{"compound": "I-covered ZrN(100) at a coverage of 9.5 I atoms/nm², starting from the clean surface", "system": "reaction I(g) → I(surface), lateral cell area of 0.84 nm²", "method": "RPBE//r2SCAN+rVV10", "remark": "not checked against measurements", "average reaction energy from zero to this coverage [eV]": -1.65}
{"compound": "diamond(111), with one H on each top C atom, after replacing 4.6 H per nm² by F", "system": "reaction H(surface) + HF(g) → F(surface) + H2(g), lateral cell area of 0.88 nm²", "method": "RPBE//r2SCAN+rVV10", "remark": "r2SCAN+rVV10 missed its lab check on metals", "average reaction energy from zero to this coverage [eV]": 0.88, "average ΔE of reaction over the coverage range from 1.1 per nm² to the present coverage [eV]": 0.89}